First-principles data

At the rev-vdW-DF2 level, Zn(C2H5)2 adsorbed on Ru(0001) precovered with 3.1 Me-amd per nm² (1.59 nm² cell, Me-amd: N,N'-dimethylacetamidinate) shows a shortest bond from adsorbate Zn to surface Ru of 2.73 Å, a Zn-C bond length within the adsorbate of 2.06 Å and a C-C bond length within the adsorbate of 1.53 Å.